Task: estimate the r2SCAN meta-GGA result for CuTiGeSi in P4/nmm, #129.
Answer: mean imaginary dielectric constant ε₂ due to interband transitions at wavelengths of 800 to 2500 nm 28

Task: estimate the r2SCAN meta-GGA result for In₄Zn₃ in P6/mmm, #191.
Answer: mean imaginary dielectric constant ε₂ due to interband transitions at wavelengths of 800 to 2500 nm 87

Task: estimate the r2SCAN meta-GGA result for Ti2CN in P4/mmm.
Answer: mean imaginary dielectric constant ε₂ due to interband transitions at wavelengths of 800 to 2500 nm 12

Q: What does r2SCAN meta-GGA give for InRu₆Nb₅ in P2/m, #10?
A: The mean imaginary dielectric constant ε₂ due to interband transitions at wavelengths of 800 to 2500 nm is 46.

Q: What does r2SCAN meta-GGA give for Sc₂C (discandium carbide) in R3̄m, #166?
A: The mean imaginary dielectric constant ε₂ due to interband transitions at wavelengths of 800 to 2500 nm is 15.

Task: estimate the r2SCAN meta-GGA result for CrV₅ in Cmmm, #65.
Answer: mean imaginary dielectric constant ε₂ due to interband transitions at wavelengths of 800 to 2500 nm 30

Q: What does r2SCAN meta-GGA give for InPd₆Te₂ in P6̄2m, #189?
A: The mean imaginary dielectric constant ε₂ due to interband transitions at wavelengths of 800 to 2500 nm is 31.

Q: What does r2SCAN meta-GGA give for NbIrZn in P-62m?
A: The mean imaginary dielectric constant ε₂ due to interband transitions at wavelengths of 800 to 2500 nm is 28.